crystal  space group  system  theory  remark  result  experiment
LiF₂H  R3̄m, No. 166  under biaxial strain of +1% in the (0001) plane  PBE  -  lowest q = 0 optical phonon frequency ν_opt (minus sign if imaginary) 150.5 1/cm; mean electronic dielectric constant ε_∞ 1.892; long-wavelength refractive index n_∞ averaged over polarisation directions 1.375; birefringence (n_e − n_o) 0.099  unstrained LiF2H (R-3m): refractive index 1.319 (at 589 nm, middle principal value)
HfNbN2  P-6m2  +1% uniaxial strain along [11-20]  PBEsol  -  lowest q = 0 optical phonon frequency ν_opt (minus sign if imaginary) 136.8 1/cm  -
Na2PO8F  P3  -  SevenNet-0 (machine-learned potential)  doubtful  lowest q = 0 optical phonon frequency ν_opt (minus sign if imaginary) -100.4 1/cm  -
LaYHf₂O₇ (lanthanum yttrium hafnium oxide)  Imma, No. 74  -  SevenNet-l3i5 (machine-learned potential)  -  lowest q = 0 optical phonon frequency ν_opt (minus sign if imaginary) -86.97 1/cm  -
NbMo₃ intermetallic  Cmmm, No. 65  -  PBEsol  -  lowest q = 0 optical phonon frequency ν_opt (minus sign if imaginary) 108.9 1/cm  -
Al2Cu  P-3m1  -2% biaxial strain in the (0001) plane  PET-OMat-S (machine-learned potential)  -  lowest q = 0 optical phonon frequency ν_opt (minus sign if imaginary) 73.10 1/cm  -
KCuVN₂ (potassium copper vanadium nitride)  P4̄m2, No. 115  -  SevenNet-0 (machine-learned potential)  -  lowest q = 0 optical phonon frequency ν_opt (minus sign if imaginary) -166.7 1/cm  -
CdTe (cadmium telluride)  -  under biaxial strain of -1% in the (001) plane  SevenNet-0 (machine-learned potential)  -  lowest q = 0 optical phonon frequency ν_opt (minus sign if imaginary) 128.0 1/cm  -